Computed values

Compound; System; Theory; Remark; in-plane strain imposed via the basal lattice parameter (positive = tensile) [%]; in-plane misfit strain from the c lattice constant (tensile positive) [%]
rutile cell of 8 TiO2 formula units with 1 Ti replaced with Mg and 1 O atom removed; lowest-energy configuration found, (101) film coherently strained to IrO2, space group P1; r2SCAN+rVV10; "not checked against measurements; for one orientation of the dopants; the film keeps a shear from its dopants' order"; -2.72; 5.99
rutile TiO2 with 2 Ga for Ti and 1 O vacancy in 8 formula units; lowest arrangement found, (101) film clamped to the lattice of RuO2, space group P1; DFT-LDA; "not checked against measurements; for one orientation of the dopants; the film keeps a shear from its dopants' order"; -2.62; 4.46